Computed values

With r2SCAN+rVV10, we obtain for monoclinic CrCuAs2Se6 (C2, no. 5) a cell volume per atom of 23.2 Å³/atom.
With r2SCAN+rVV10, we obtain for the (310) facet of tetragonal intermetallic Ta4Ru (I4/m, no. 87) a work function φ of 4.78 eV.
With r2SCAN, we obtain for orthorhombic Nd3Zn4Si4 (neodymium zinc silicide) (Immm, no. 71) an elastic shear modulus of 66 GPa and a modulus of elasticity of 159 GPa.
With r2SCAN, we obtain for CrTi3V8O28 (R-3) a magnetic moment of 0.00 μB/atom.
With r2SCAN, we obtain for VCu63 (Fm-3m) a cell volume per atom of 11.5 Å³/atom.
Calculations on murdochite-type MnMg6O8 with HSE06 yield a calculated E_g^dir of 4.67 eV.
With r2SCAN, we obtain for the (011) facet of orthorhombic PbGa2O4 (lead gallium oxide) (Ama2, no. 40) (remark: may be polar) a surface energy of 1.11 J m⁻².
With r2SCAN, we obtain for the (10-10) surface of β-Si3N4 (P63/m) a surface energy of 2.65 J m⁻². In the lab, Si3N4 (phase not stated) shows a mean surface energy of 1.8 J/m² (clean powder surface).